Simulation summary

formula; space group; method; result
monoclinic Cs5F4Cl; C2/m, no. 12; DD-r²SCANH; calculated bandgap 8.90 eV
TaWGe2; Pm; PET-OMat-S (machine-learned potential); lowest zone-center optical phonon frequency (negative if imaginary) 50.57 cm⁻¹
ScTi2InC; P4/mmm; GGA-PBEsol; room-temperature resistivity 37.7 micro-ohm cm
triclinic KNaCdSiS2Se2; P1, no. 1; HSE06 hybrid DFT; calculated minimum direct band gap 3.058 eV